Simulation summary

According to PBEsol on HSE06 geometries, the carbon-titanium pair (C_{O}–Ti_{Zr}) in monoclinic zirconium dioxide (charge -1, spin 1/2, on the O site with 4 Zr at a mean 2.21 Å, about C1 symmetry, nucleus: O with 3 Zr at 2.05 to 2.17 Å, 2.98 Å from the atom with the most spin) (remark: this charge is never the stable one) has an isotropic ¹⁷O hyperfine coupling a of -5.30 MHz, an axial ¹⁷O hyperfine coupling b (A∥ = a + 2b) of -3.55 MHz, a quadrupole coupling eQVzz/h of ¹⁷O of -0.57 MHz and a net spin on the atom (in its Voronoi cell) of 0.026 electrons.
At the HSE06 ΔSCF level, an O atom (bonded to 2 Zr at 2.02 to 2.06 Å and 1 Hf at 2.20 Å; 2.0 Å from the defect's centre; 3.5 Å into the amorphous Hf0.5Zr0.5O2 from the interface) at an O vacancy (charge 0; 2.7 Å into the amorphous Hf0.5Zr0.5O2 from the interface) in a stack of amorphous SiO2 with an amorphous Hf0.5Zr0.5O2 overlayer (remark: atoms' shifts narrowly missed their lab check; one small model of the interface) shows a core-level O 1s binding-energy shift (relative to the same atom without the defect) of 0.16 eV.
At the r2SCAN with half a core hole level, an O atom (neighbours Ga at 1.89 Å (which has 4 O), Ga at 1.94 Å (5 O), Ga at 1.95 Å (4 O); 3.29 Å from the defect) at an O vacancy (charge +2; the missing O was bonded to 1 In and 2 Ga; nearest metals Ga at 2.1 Å, Ga at 2.3 Å, In at 3.2 Å, In at 3.4 Å and Ga at 3.5 Å) in a-InGaZnO (In:Ga:Zn = 1:2:1) (remark: such values missed their lab check; a learned potential made the glass; the structure isn't a minimum in HSE06; includes a lasting rearrangement of the glass) shows a shift of the onset of the O K-edge absorption (relative to the same atom without the defect) of 0.23 eV and a shift of the centroid of the O K-edge absorption (relative to the same atom without the defect) of 0.08 eV.
According to RPBE on r2SCAN geometries, solute Sc atoms in TiB2 (titanium diboride) in P6/mmm, no. 191 (rich limits set by the pure elements or spontaneous vacancies, ignoring other compounds) (remark: the same calculation in r2SCAN missed its lab check; may not be converged with the cell's size; this route is in doubt) has an equilibrium activation energy of diffusion by Ti vacancies, from its most stable site (Ti-rich) of 10.78 eV and an equilibrium activation energy of diffusion by Ti vacancies, from its most stable site (B-rich) of 7.67 eV.
According to rev-vdW-DF2, subsurface P interstitial in Pd(100) (1.6 P atoms/nm², most stable site 2.15 to 4.3 Å deep) has a largest displacement of a host atom of 0.47 Å and a strain energy of the host lattice of 1.51 eV.
According to PBE0-D3(BJ) on r2SCAN+rVV10 geometries, the reaction Si-OH + HBr → Si-Br + H2O of one molecule with one Si-OH bond in a-SiO2 with OH:Si = 1:6 (Si36O75H6 cell) (at one 1.61 Å bond picked as typical, with the attacked Si bonded to 4 O, and the leaving O to 1 H and 1 Si at an angle of 121° to the bond) (remark: barely checked against measurements; the glass is a bond-switching model; probably about 0.2 eV too low, to judge by coupled cluster on molecules; the highest of 2 saddles; a higher saddle may lie on the way) has an activation barrier (from the molecule's lowest state beside the bond) of 1.39 eV.
At the DFT-PBEsol level, InAs (indium(III) arsenide) in F-43m, no. 216 (in uniaxial strain normal to (110), lateral lattice held) shows a true tensile stress (at 18% tensile strain) of 10.3 GPa, a true tensile stress (at 21% tensile strain) of 10.9 GPa, a true tensile stress (at 24% tensile strain) of 11.1 GPa, a true tensile stress (at 27% tensile strain) of 11.1 GPa, a true tensile stress (at 30% tensile strain) of 10.9 GPa and a true tensile stress (at 33% tensile strain) of 10.5 GPa.
According to r2SCAN on HSE06 geometries, the silicon-vacancy pair (Si_{Hf}–V_{O}) in ordered Hf0.5Zr0.5O2 in Pc, no. 7 (polar orthorhombic phase, Hf and Zr in alternate (001) planes, charge -1, spin 1/2, on the O site with 2 Hf and 1 Zr at a mean 2.11 Å, about C1 symmetry, nucleus: O with 1 Si at 1.73 Å, 1 Hf at 2.09 Å and 1 Zr at 2.28 Å, 1.73 Å from the atom with the most spin) has a net spin on the atom (in its Voronoi cell) of 0.036 electrons.
At the DFT-r2SCAN level, a gold-on-indium substitution (Au_{In}) in ordered In0.25Al0.75As in P-43m, no. 215 (an ordered alloy) (remark: this charge state isn't settled) shows a distance from the Au atom to its nearest neighbour, As (charge +1) of 2.49 Å, a displacement of the Au atom from the lattice site (charge +1) of 0.15 Å, a distance from the Au atom to its nearest neighbour, As (charge 0) of 2.53 Å and a displacement of the Au atom from the lattice site (charge 0) of 0.00 Å.
According to DFT-HSE06, the nitrogen-yttrium pair (N_{O}–Y_{Ti}) in anatase (titania) (charge -1, spin 1/2, about C2v symmetry, nucleus: O with 3 Ti at 1.92 to 1.99 Å, 2.7 Å from the atom with the most spin, mean of 4 alike) (remark: this charge is never the stable one) has a net p spin on the atom (in its PAW sphere) of 0.032 electrons.
According to rev-vdW-DF2, (CH3)3CNH2(ads) → (CH3)3CNH(ads) + H(ads) on Mo(110) at a C6H6 precoverage of 1.7 nm⁻² (1.75 nm² cell) (remark: this method missed its lab check on clean surfaces' barriers) has an activation barrier from the adsorbed reactant of 0.71 eV.
According to r2SCAN on r2SCAN+rVV10 geometries, a surface Ti atom (bonded to 5 N and H; 0.1 Å below the adsorbate-free surface's top heavy atom; one of 2 alike) beside intact adsorbed SiH2 on bare (100) face of TiN (coverage 0.86 per nm²) has a Bader charge of Ti (ground state) of 1.81 e and a Bader charge of Ti (with the core hole, counting its charge) of 1.43 e.
At the DFT-HSE06 level, the F_O defect in amorphous InGaZnO4 (at an O site originally bonded to Ga at 1.89 Å, Zn at 2.07 Å, In at 2.13 Å, Zn at 2.15 Å) (remark: a learned potential made the glass; not checked against measurements; one site in one model) shows a Fermi level, counted upwards from the conduction band minimum, at which the ion takes two electrons and parts into a neutral O vacancy and a distant ion (charge +1) of 0.68 eV.
According to r2SCAN on HSE06 geometries, the nitrogen-zinc pair (N_{O}–Zn_{Al}) in alpha-aluminum oxide in R-3c, no. 167 (charge 0, spin 1, about C1 symmetry, nucleus: O with 4 Al at 1.85 to 2.01 Å, 2.63 Å from the atom with the most spin) has a quadrupole coupling eQVzz/h of ¹⁷O of 1.83 MHz and a net spin on the atom (in its Voronoi cell) of 0.049 electrons.
According to TASK, Sb on Si's site near the interface of SiO2 on Si(001) (model 3) (1.2 Å into the amorphous SiO2 from interface 2, at a site bonded to 4 O) (remark: one site in one model; includes a wider rearrangement of the stack; not converged with the cell's size; the same calculation in HSE06 missed its lab check) has an effective correlation energy U (charge 0) of 0.29 eV.
At the DFT-HSE06 level, a sodium-on-gallium substitution (Na_{Ga}) in ordered Ga0.75Al0.25P in P-43m, no. 215 (an ordered alloy) shows an emission width at 300 K (electron capture at charge -1) of 0.31 eV.
At the DFT-r2SCAN level, an O atom (bonded to 1 In and 3 Zn; 3.44 Å from the defect) at an O vacancy (charge +2; the missing O was bonded to 4 Zn; nearest metals Zn at 2.2 Å, Zn at 2.4 Å, Zn at 2.5 Å, Zn at 2.8 Å and Zn at 3.5 Å) in amorphous In-Zn oxide (In:Zn = 1:3) (remark: such values missed their lab check; a learned potential made the glass; the sign means little, as η is near 1) shows a quadrupole coupling C_Q of ¹⁷O of -2.19 MHz and a field-gradient asymmetry η of 0.99.
At the rev-vdW-DF2//r2SCAN+rVV10 level, the reaction Al(acnac)2* + F* → Al vacancy + AlF(acnac)2(g) (acnac = 4-iminopent-2-en-2-olate) at a top Al atom (originally bonded to 6 F) on α-AlF3(01-12) at its sixfold site (1.92 nm² cell) (remark: not checked against measurements; a state may be metastable) shows a desorption energy of the etch product of 4.78 eV.
According to TASK on r2SCAN geometries, Zn2SnO4 (P4122) with Sb on 6.25% of the Sn sites (7.7×10²⁰ cm⁻³) (periodic array of neutral dopants, at the undoped r2SCAN lattice, no spin-orbit coupling) (remark: the same calculation in HSE06 missed its lab check) has a calculated change in the band gap on doping (between the host-like band edges) of -0.092 eV.
At the ωB97M-V//ωB97X-D3(BJ) level, the pre-reactive complex of the gas-phase protonolysis reaction MoOF4 + (CH3)3CNH2 -> MoO((CH3)3CNH)F3 + HF (singlet) (remark: not checked against measurements) shows an enthalpy at 298 K relative to the separated reactants of -104.6 kJ/mol.
At the DD-PBE0 on HSE06 geometries level, F on N's site next to F on N's site in wurtzite GaN in P63mc (charge +1, spin 1/2, about C1 symmetry, nucleus: Ga with 4 N at 1.94 to 1.95 Å, 3.2 Å from the atom with the most spin) (remark: this charge is never the stable one; the isotropic part lacks core polarization) shows an isotropic ⁶⁹Ga hyperfine coupling a of 64.4 MHz and an axial ⁶⁹Ga hyperfine coupling b (A∥ = a + 2b) of 4.50 MHz.
According to DFT-HSE06, the boron-magnesium pair (B_{N}–Mg_{B}) in h-boron nitride in P63/mmc, no. 194 (at the measured lattice, charge +2, spin 1/2, about Cs symmetry, nucleus: Mg with 3 N at 2.15 to 2.18 Å and 1 B at 2.28 Å, part of the defect, 2.28 Å from the atom with the most spin) (remark: the isotropic part lacks core polarization) has an isotropic ²⁵Mg hyperfine coupling a of -24.9 MHz and an axial ²⁵Mg hyperfine coupling b (A∥ = a + 2b) of -0.57 MHz.
At the DFT-r2SCAN level, an O atom (bonded to 1 In and 2 Zn; 3.22 Å from the defect) at an O vacancy (charge 0; the missing O was bonded to 1 In and 3 Zn; nearest metals Zn at 1.3 Å, Zn at 1.5 Å, Zn at 2.1 Å, In at 2.6 Å and In at 3.4 Å) in amorphous In-Zn-O with In:Zn = 1:5 (remark: not checked against measurements; a learned potential made the glass; includes a lasting rearrangement of the glass; with the core hole its sign may differ) shows an initial-state O 1s binding-energy shift (relative to its element's mean in the defect-free film) of -0.18 eV and an initial-state O 1s binding-energy shift (relative to the same atom without the defect) of -0.19 eV.
At the DFT-r2SCAN level, an O atom (bonded to 1 In, 1 Ga and 1 Zn; to 1 In, 2 Ga and 1 Zn without the defect; 2.98 Å from the defect) at an O vacancy with one H 2.6 Å away (charge -1; as H on metal; the missing O was bonded to 1 In and 2 Ga; the metals nearest to the vacant site are Ga at 1.4 Å, In at 1.9 Å, Ga at 2.1 Å, Zn at 3.1 Å and Ga at 3.4 Å) in a-InGaZnO (In:Ga:Zn = 1:4:1) (remark: such values missed their lab check; a learned potential made the glass; metals trap two of the electrons, and in HSE06 such forms are almost never as stable as charge +1; the sign means little, as η is near 1) shows a quadrupole coupling C_Q of ¹⁷O of -4.73 MHz and a field-gradient asymmetry η of 0.90.
According to DFT-r2SCAN, a-Y2O3/a-SiO2 interface with a nearby oxygen vacancy (3.0 Å into the amorphous SiO2 from interface 1, at a site bonded to 2 Si) (remark: one site in one model; a nearby site is lower; a lower state of another sort isn't counted; includes a wider rearrangement of the stack; not converged with the cell's size; the same calculation in HSE06 missed its lab check) has an effective correlation energy U (charge +1) of -2.51 eV.
According to binary-encounter-Bethe (BEB) theory on G0W0 levels//ωB97X-D3(BJ), gaseous TiF4(NHMe2) (name: (dimethylamine)tetrafluorotitanium) (remark: not checked against measurements) has a total electron-impact ionization cross section at 12 eV of 0.0353 Å², a total electron-impact ionization cross section at 15 eV of 0.419 Å², a total electron-impact ionization cross section at 20 eV of 3.25 Å², a total electron-impact ionization cross section at 30 eV of 8.26 Å², a total electron-impact ionization cross section at 50 eV of 13.3 Å² and a total electron-impact ionization cross section at 70 eV of 15.2 Å².
At the r2SCAN+rVV10 level, the reaction BCl* → B* + Cl* (decomposition of an adsorbed fragment; the group's Cl moves to a surface Si atom that is two bonds from its site) bridging the two atoms of one dimer (Si and Si) on otherwise clean Si0.5Ge0.5(001)-2×1, strained to the lattice of Si (−2.0%) (2.36 nm² cell) (remark: one random arrangement of the alloy) shows a Cl-Si distance at the transition state (a bond that the reaction forms) of 2.21 Å, a B-Cl distance at the transition state (a bond that the reaction breaks) of 2.43 Å and a lower bound on the transition state's imaginary frequency of 187 cm-1.
According to DD-PBE0 on HSE06 geometries, Bi on Si's site next to Zn on Si's site in diamond cubic Si in Fd-3m (charge 0, spin 1/2, about Cs symmetry, nucleus: Bi with 3 Si at 2.61 to 2.63 Å and 1 Zn at 2.66 Å, part of the defect, 3.82 Å from the atom with the most spin) (remark: probably depends on the cell's size; rough, as it's sensitive to the k-mesh; the isotropic part lacks core polarization) has an isotropic ²⁰⁹Bi hyperfine coupling a of -66.7 MHz and an axial ²⁰⁹Bi hyperfine coupling b (A∥ = a + 2b) of 10.7 MHz.
At the r2SCAN+rVV10 level, the reaction Si-C + HCl → Si-Cl + H-C of one molecule with one Si-C bond in hydrogen-free silicon oxycarbide glass with 9 atomic percent carbon (simulated as Si42C10O64) (at one 1.89 Å bond picked as typical, with the attacked Si bonded to 2 O and 2 C, and the leaving C to 4 Si at angles of 82°, 112° and 120° to the bond, in the product) (remark: the glass is a bond-switching model) shows a distance from the attacked Si to the leaving C of 2.96 Å, a distance from the attacked Si to the molecule's Cl of 2.10 Å, a distance from the molecule's Cl to the transferred H of 2.61 Å and a distance from the leaving C to the transferred H of 1.10 Å.
At the DFT-r2SCAN level, vacancy-assisted gold migration in RhSi (rhodium silicide) in Pnma, no. 62 (on Rh's site, paired with a vacancy of Rh, axes b < a < c) (remark: this method missed its lab check; an upper bound) shows an activation energy of diffusion at a fixed vacancy concentration of 2.81 eV.
According to DD-PBE0 on HSE06 geometries, the boron-boron pair (B_{Mg}–B_{Mg}) in MgO (magnesia) (charge -1, spin 1/2, about C2v symmetry, nucleus: Mg with 6 O at 1.91 to 2.14 Å, 4.4 Å from the atom with the most spin, mean of 2 alike) (remark: the isotropic part lacks core polarization) has an isotropic ²⁵Mg hyperfine coupling a of -4.92 MHz and an axial ²⁵Mg hyperfine coupling b (A∥ = a + 2b) of -0.38 MHz.
According to ωB97M-V/SMD//B3LYP-D4 with 12 explicit outer waters, [Co(C5H7NO4)(H2O)3](aq) (octahedral, quartet, ligand bound by 1 amine N and 2 carboxyl O; ligand, in any protonation state: L-glutamate) has a total intrinsic atomic orbital charge on the outer waters of -0.09 e.